When negative charge carriers (e⁻) in RbAuBr4 (P21/c) is calculated with HSE06 + spin-orbit coupling, the highest power factor over relaxation time (300 K) is 12 ×10¹⁰ W/(m K² s), the highest power factor over relaxation time (600 K) is 12 ×10¹⁰ W/(m K² s) and the highest power factor over relaxation time (900 K) is 11 ×10¹⁰ W/(m K² s).
When electrons in CuIn4SbS8 (R3m) is calculated with HSE06 + spin-orbit coupling, the highest power factor over relaxation time (300 K) is 1.8 ×10¹⁰ W/(m K² s), the highest power factor over relaxation time (600 K) is 4.8 ×10¹⁰ W/(m K² s) and the highest power factor over relaxation time (900 K) is 8.4 ×10¹⁰ W/(m K² s).